{"compound": "Cs₂CuAsO₄", "space_group": "P2₁/m", "method": "DFT (r2SCAN)", "atomic volume [Å³/atom]": 21.2}
{"compound": "Ca₂RhGe", "space_group": "Amm2", "method": "DFT (r2SCAN)", "atomic volume [Å³/atom]": 24.4}